formula	symmetry	case	method	result	measured
BaHfP2O8	C2/m, #12	-	HSE06+BSE	binding energy of the lowest Q = 0 exciton 1.333 eV; lowest optically allowed excitonic transition energy 5.671 eV; RI at 589 nm (incl. excitons) 1.771	-
RbHBrI	Pm, #6	lattice fixed to that of CsHBrI	HSE06+BSE	binding energy of the lowest Q = 0 exciton 0.936 eV; lowest optically allowed excitonic transition energy 3.603 eV; RI at 589 nm (incl. excitons) 1.949	-
ScZnAlO4	R3m, #160	ε_[0001] = -2.4%, uniaxial	HSE06+BSE	binding energy of the lowest Q = 0 exciton 0.479 eV; lowest optically allowed excitonic transition energy 4.709 eV; RI at 589 nm (incl. excitons) 2.001	-
hexagonal boron nitride	-	-	G0W0+BSE	binding energy of the lowest Q = 0 exciton 0.852 eV; lowest optically allowed excitonic transition energy 5.771 eV; RI at 589 nm (incl. excitons) 2.109	exciton binding energy 130 meV, or 0.13 eV (hexagonal), refractive index 1.8 (hexagonal (graphite-like), 300 K, infrared)
silicon(IV) oxide (SiO2)	C2221, #20	-	HSE06+BSE	binding energy of the lowest Q = 0 exciton 1.295 eV; RI at 589 nm (incl. excitons) 1.541	SiO2 (amorphous, fused quartz): refractive index 1.46 (visible); SiO2 (α-quartz, P3121): exciton binding energy 0.6 eV (single crystal, approximate, absorption edge minus first exciton peak)
HfSiO4	F-43m	-	HSE06+BSE	binding energy of the lowest Q = 0 exciton 1.201 eV; RI at 589 nm (incl. excitons) 1.589	-
Sc2SbAsO6	R3m, #160	(10-10) in-plane biaxial strain of +0.8%	HSE06+BSE	binding energy of the lowest Q = 0 exciton 0.618 eV; lowest optically allowed excitonic transition energy 4.739 eV; RI at 589 nm (incl. excitons) 2.189	-
ferroelectric orthorhombic hafnium(IV) oxide	-	+1.2% shear deformation between [100] and [010]	HSE06+BSE	binding energy of the lowest Q = 0 exciton 0.583 eV; lowest optically allowed excitonic transition energy 5.673 eV; RI at 589 nm (incl. excitons) 2.254	unstrained HfO2 (phase not stated): refractive index 1.95 (infrared)
H6O2ICl	R3m, #160	-	HSE06+BSE	binding energy of the lowest Q = 0 exciton 0.737 eV; lowest optically allowed excitonic transition energy 4.918 eV; RI at 589 nm (incl. excitons) 1.789	-
YScNb2O8	I-4, #82	-	HSE06+BSE	binding energy of the lowest Q = 0 exciton 0.714 eV; lowest optically allowed excitonic transition energy 4.701 eV; RI at 589 nm (incl. excitons) 2.295	-
CuC4N3	Ima2	-	HSE06+BSE	binding energy of the lowest Q = 0 exciton 1.331 eV; lowest optically allowed excitonic transition energy 3.287 eV; RI at 589 nm (incl. excitons) 2.241	-
hydrogen bromide phase III	-	under an applied pressure of 1 GPa	HSE06+BSE	binding energy of the lowest Q = 0 exciton 1.366 eV; lowest optically allowed excitonic transition energy 5.271 eV; RI at 589 nm (incl. excitons) 1.908	-
CaF2	Fm-3m	-2.25% uniaxial strain along [111]	G0W0+BSE	binding energy of the lowest Q = 0 exciton 1.313 eV; lowest optically allowed excitonic transition energy 9.796 eV; RI at 589 nm (incl. excitons) 1.523	unstrained CaF2 (Fm-3m): exciton binding energy 1 eV (single crystal, from exciton peak to conduction band bottom, spectra accuracy about 0.6 eV, X-ray emission/quantum yield spectra); unstrained CaF2 (fluorite, Fm-3m): refractive index 1.44 (at 589 nm, colorless)
Cs3SO4H	P-43m	-	HSE06+BSE	binding energy of the lowest Q = 0 exciton 0.911 eV; lowest optically allowed excitonic transition energy 3.319 eV; RI at 589 nm (incl. excitons) 1.692	-
CsRbHOBr	Cm, #8	-	HSE06+BSE	binding energy of the lowest Q = 0 exciton 0.841 eV; lowest optically allowed excitonic transition energy 3.883 eV; RI at 589 nm (incl. excitons) 1.753	-
SrGeV2O8	P-3, #147	-	HSE06+BSE	binding energy of the lowest Q = 0 exciton 1.870 eV; lowest optically allowed excitonic transition energy 3.115 eV; RI at 589 nm (incl. excitons) 2.001	-